{"formula": "tetragonal magnesium cadmium zinc oxide (Mg2CdZnO4)", "sg": "P-42m, no. 111", "xc": "r²SCAN+D3(BJ)-ATM", "remark": "without LO-TO splitting", "top zone-centre optical mode [1/cm]": 540}
{"formula": "orthorhombic tantalum niobium molybdenum phosphide (TaNbMo2P4)", "sg": "Pmm2, no. 25", "xc": "hybrid DFT (HSE06)", "remark": "without LO-TO splitting", "top zone-centre optical mode [1/cm]": 444}
{"formula": "HfTiSe2Te2", "sg": "P-3m1", "case": "+1.5% uniaxial strain along [11-20], other dimensions held", "xc": "HSE06+D3(BJ)", "remark": "without LO-TO splitting", "top zone-centre optical mode [1/cm]": 303}
{"formula": "trigonal Sr2TeI2", "sg": "P-3m1, no. 164", "case": "+2% (0001) biaxial strain, out-of-plane dimension fixed", "xc": "HSE06+D3", "remark": "without LO-TO splitting", "top zone-centre optical mode [1/cm]": 144}
{"formula": "cubic Pt3Al", "case": "-2.25% [111] uniaxial strain", "xc": "MEAM (force field)", "remark": "without LO-TO splitting", "top zone-centre optical mode [1/cm]": 385}
{"formula": "orthorhombic Zn2Cd3S2Te3", "sg": "Imm2, no. 44", "xc": "Stillinger-Weber (force field)", "remark": "without LO-TO splitting", "top zone-centre optical mode [1/cm]": 410}
{"formula": "orthorhombic lanthanum gold sulfide (LaAuS2)", "sg": "Pnnm, no. 58", "xc": "DFT (PBEsol)", "remark": "without LO-TO splitting", "top zone-centre optical mode [1/cm]": 338}
{"formula": "tetragonal intermetallic MoRu4Al3", "sg": "P4/mmm, no. 123", "xc": "hybrid DFT (HSE06)", "remark": "without LO-TO splitting", "top zone-centre optical mode [1/cm]": 390}
{"formula": "cubic intermetallic ZnRh2In", "sg": "Fm-3m, no. 225", "case": "at the lattice parameters of FeRh2In", "xc": "MACE-MPA-0 (machine-learned potential)", "remark": "without LO-TO splitting", "top zone-centre optical mode [1/cm]": 188}
{"formula": "B2 PdCu", "sg": "Pm-3m", "case": "at 16 GPa", "xc": "hybrid DFT (HSE06)", "remark": "without LO-TO splitting", "top zone-centre optical mode [1/cm]": 247}
{"formula": "monoclinic cesium thallium indium chloride (CsTlIn2Cl4)", "sg": "P2/m, no. 10", "xc": "DFT (r2SCAN)", "remark": "without LO-TO splitting", "top zone-centre optical mode [1/cm]": 154}
{"formula": "monoclinic CdBiSbF8", "sg": "Cm, no. 8", "xc": "rVV10", "remark": "without LO-TO splitting", "top zone-centre optical mode [1/cm]": 517}
{"formula": "cubic FrCsAgAlCl6", "sg": "F-43m, no. 216", "xc": "PET-MAD-S 1.6 (machine-learned potential)", "remark": "without LO-TO splitting", "top zone-centre optical mode [1/cm]": 300}
{"formula": "GeSi6C", "sg": "P3m1", "xc": "DFT (PBEsol)", "remark": "without LO-TO splitting", "top zone-centre optical mode [1/cm]": 631}
{"formula": "wurtzite-stannite MnCu2SiS4", "xc": "DFT (r2SCAN)", "remark": "without LO-TO splitting", "top zone-centre optical mode [1/cm]": 513}
{"formula": "orthorhombic intermetallic V5Ru", "sg": "Cmmm, no. 65", "case": "+1.5% (100) biaxial strain, out-of-plane dimension fixed", "xc": "hybrid DFT (HSE06)", "remark": "without LO-TO splitting", "top zone-centre optical mode [1/cm]": 302}